Calculated properties

Zn2SnS4 (I-42m), at 300 K by r2SCAN meta-GGA → cubic force at classical thermal amplitudes (% of harmonic) 18, percentage contribution of four-phonon processes to the scattering of heat-carrying phonons 9, percentage contribution of tunneling to thermal conductivity 1
Ca2LuNbO6 (P21/c), at 300 K by r2SCAN meta-GGA → cubic force at classical thermal amplitudes (% of harmonic) 16, percentage contribution of four-phonon processes to the scattering of heat-carrying phonons 12, percentage contribution of tunneling to thermal conductivity 17